Calculated properties

| compound | system | theory | remark | result |
|---|---|---|---|---|
| gaseous Mo(CO)2(CNMe) | name: dicarbonyl(methyl isocyanide)molybdenum | PBE0-D3(BJ)//ωB97X-D3(BJ) | not checked against measurements; a ground state's spin is unsure | adiabatic ionization energy 6.92 eV |
| gas-phase reaction HF + cyclo[OSiH2OSiH2OSiH2] → HOSiH2OSiH2OSiH2F | second reactant: a molecular model of a siloxane ring of three Si; surface modeled: silica | transition-state theory with Eckart tunneling on ωB97M-V//ωB97X-D3(BJ) | not checked against measurements | log10 of the rate constant in cm³ molecule⁻¹ s⁻¹ (100 °C, high-pressure limit) -21.7; log10 of the rate constant in cm³ molecule⁻¹ s⁻¹ (200 °C, high-pressure limit) -19.7; log10 of the rate constant in cm³ molecule⁻¹ s⁻¹ (300 °C, high-pressure limit) -18.4; log10 of the rate constant in cm³ molecule⁻¹ s⁻¹ (400 °C, high-pressure limit) -17.5 |
| *Mo(CO) → *Mo + *CO on Mo(321) | - | RPBE//rev-vdW-DF2 | - | activation barrier from the adsorbed reactant 0.07 eV |
| methylated amorphous SiO2 (a model of SiOCH), with 2.8 Si-CH3 and 1.4 OH per nm² | reaction O-H* + AlMe2(OiPr) → O-AlMe2* + iPrOH (AlMe2(OiPr) = isopropoxodimethylaluminium), 1.45 nm² cell, gas at 10 Pa | transition-state theory on HSE06-D3(BJ)//r2SCAN+rVV10 | r2SCAN+rVV10 missed its lab check on sticking probabilities; an upper limit; no saddle was found; one patch of a glass that a learned potential made; the slab may have a lower form | log10 of the net rate per site in s⁻¹, ignoring competing reactions (150 °C) 4.4; log10 of the net rate per site in s⁻¹, ignoring competing reactions (250 °C) 4.3; log10 of the net rate per site in s⁻¹, ignoring competing reactions (350 °C) 4.3; log10 of the net rate per site in s⁻¹, ignoring competing reactions (450 °C) 4.3 |
| H-terminated Si(001)-(2×1) except at the reaction site | reaction SiHCl3(g) → SiHCl2* + Cl* (dissociative adsorption; SiHCl2 goes to the Si atom and Cl to the Ga atom) at the two atoms of one dimer (bare Si and bare Ga), 2.36 nm² surface cell | rev-vdW-DF2//r2SCAN+rVV10 | r2SCAN+rVV10 missed its lab check on barriers | activation barrier (from the adsorbed state) 0.40 eV; transition-state energy (relative to the separated reactants) -0.01 eV; reverse barrier 1.44 eV; overall barrier (largest rise from any state to a later one) 0.40 eV |
| Ti ad-cluster of 5 atoms on W(110) | no reaction with the surface | PBEsol | the same calculation in r2SCAN+rVV10 missed its lab check | energy of the heaped or upright form less the flat-lying form 1.97 eV |
| third transition state in the aqueous cleavage of the Si-O bond of SiF2-O in the ring SiF2O(SiH2O)3 (a cluster model of SiO2) by F⁻ | 3 further explicit waters, etchant at 1 mol/L, associative path; at this point: 3 H transfers | ωB97M-V/SMD//B3LYP-D4 | - | Si-O Wiberg bond order (bond to the leaving group) 0.46; intrinsic atomic orbital charge on the central Si 1.91 e; intrinsic atomic orbital charge on the leaving O -0.98 e |
| a-InGaZnO₄ | Ga atom (bonded to 5 O; 2.34 Å from the defect) at an O vacancy holding two H (charge +2; as one H on metal and a hydroxyl; the missing O was bonded to 2 In, 1 Ga and 1 Zn; nearest metals In at 2.0 Å, Zn at 2.1 Å, Ga at 2.3 Å, In at 2.8 Å and Zn at 3.2 Å) | LAK on r2SCAN geometries | such values missed their lab check; a learned potential made the glass | quadrupole coupling C_Q of ⁷¹Ga -12.3 MHz |
| the reaction Al(CH3)2F* → Al(CH3)F* + CH3* on Al-terminated Al3Ti(110) | - | harmonic transition-state theory on rev-vdW-DF2 | this method missed its lab check on barriers | log10 of the forward rate constant in s⁻¹ (200 °C) 11.7; log10 of the forward rate constant in s⁻¹ (300 °C) 11.8; log10 of the forward rate constant in s⁻¹ (400 °C) 11.8; log10 of the backward rate constant in s⁻¹ (300 °C, per site at unit coverages) 11.0; log10 of the reaction probability per collision from the gas (300 °C) 0.0 |
| WCl6 adsorbed on bare C54-TiSi2(001) | coverage 0.64 per nm², intact | r2SCAN+rVV10 | the thin slab distorts; the surface is metastable, as it has a lower form; at best metastable, as a reacted form is lower in r2SCAN+rVV10 | shortest bond from adsorbate Cl to surface Ti 2.38 Å; largest change in W-Cl bond length on adsorption 0.351 Å |
| Ga(OH)₂(H₂O)-OSn(OH)₃ + H₃PO₄ reaction in water (Ga-O cleavage, cluster model of In, Ga, Zn or Sn oxide, e.g. IGZO, ITO) | 3 extra explicit H2O, [etchant] = 1 M, incoming ligand coordinates to the metal first | PBE0-D3(BJ)/SMD//B3LYP-D4 | this method missed its lab check; no saddle was found, so a constrained structure stands in for it; includes the metal's uptake of water; the metal may hold too few waters; forms with a further bridge, which can be much lower, were left out | Gibbs energy of the second transition state relative to the separated reactants (Ga-O breaks, 25 °C) -52.6 kJ/mol |
| initially bare rutile TiO2(110), after replacing 0.9 O per nm² by 2 Br each | 1.15 nm² cell | r2SCAN+rVV10 | a rebuilt layer, which a real surface needn't reach; sensitive to the slab's thickness | highest occupied level of the slab's upper half (relative to vacuum) -7.82 eV; lowest unoccupied level of the slab's upper half (relative to vacuum) -5.60 eV |